* Rh(C$_2$H$_4$)F$_5$/Rh(111): rev-vdW-DF2 (remark: some starts fell apart, so it may be short-lived) Bader net charge Q$_{ads}$ -1.13 e, adsorbate-induced work function change, one adsorbate per 1.01 nm² 0.75 eV, upper end of the adsorbate's harmonic vibrational spectrum 3157 1/cm
* methyl-terminated amorphous SiO$_2$ with residual OH (2.8 Si-CH$_3$ and 1.4 OH per nm²), a model of SiOCH, 1-hexyne adsorbed, 1.45 nm² surface unit cell: rev-vdW-DF2//r2SCAN+rVV10 (remark: not checked against measurements; one patch of a glass that a learned potential made; the slab may have a lower form) molecular E$_{ads}$, negative for exothermic adsorption -0.73 eV